Calculated properties

Ni(NO3)2 (nickelous nitrate) (space group Pmn21) by r2SCAN+U -> electron effective mass 16.00 m_e
VTl2F6 (space group C2/m) by r2SCAN+U -> electron effective mass 11.00 m_e
TlAgHgS2 (space group C2/m) by r2SCAN+rVV10 -> electron effective mass 0.20 m_e
InK6F12 (space group R-3) by r²SCAN -> electron effective mass 14.00 m_e
C11H21N3 (space group Cc) by r2SCAN+rVV10 -> electron effective mass 1.40 m_e
InTlSiS4 (space group Pnma) by r2SCAN+rVV10 -> electron effective mass 0.94 m_e
Sn2CaRb3Cl9 (space group P-3m1) by r2SCAN+rVV10 -> electron effective mass 0.70 m_e
Rb2LaBiTe4 (space group P2/m) by r2SCAN+rVV10 -> electron effective mass 0.30 m_e
AlPdKF6 (space group P312) by r²SCAN -> electron effective mass 46.00 m_e
C10H6Br4Cl2CuN2 (space group C2/c) by r2SCAN+rVV10 -> electron effective mass 49.00 m_e
Zn2Gd2SbAsO2 (space group P4mm) by r²SCAN -> electron effective mass 0.29 m_e
C12H44N4O16P4 (space group P-1) by r2SCAN+rVV10 -> electron effective mass 1.00 m_e